Within LAK ΔSCF on r²SCAN geometries, a Zn atom (with a share of the trapped electrons; neighbours O at 1.92, 1.95 and 2.41 Å; nearest metal Ga at 2.57 Å; 1.67 Å from the defect) at an O vacancy (charge 0; the missing O was bonded to 1 In, 2 Ga and 1 Zn; nearest metals Zn at 1.7 Å, Ga at 1.8 Å, Ga at 1.9 Å, In at 2.5 Å and Zn at 3.7 Å) in InGaZnO₄ in a low-density amorphous state at 5.24 g/cm³ (remark: not checked against measurements; a learned potential made the glass) is found to have a Zn 2p core-level shift (CLS) from the mean Zn binding energy in the pristine film of 0.03 eV.